DFT results

| compound | space group | case | theory | remark | log10 of the vacancy concentration per host atom required to trap 50% of the F at 100 °C | log10 of the vacancy concentration per host atom required to trap 50% of the F at 400 °C | log10 of the vacancy concentration per host atom required to trap 50% of the F at 800 °C |
|---|---|---|---|---|---|---|---|
| iridium monosilicide | Pnma, no. 62 | bound F–vacancy pair, with the vacancy on the Ir site, | RPBE on rescaled r²SCAN geometries | not checked against measurements | -31.2 | -17.3 | -10.9 |
| Al3Ni2 | P-3m1, no. 164 | bound F–vacancy pair, with the vacancy on the Ni site, | r²SCAN | not checked against measurements | -14.9 | -8.5 | -5.5 |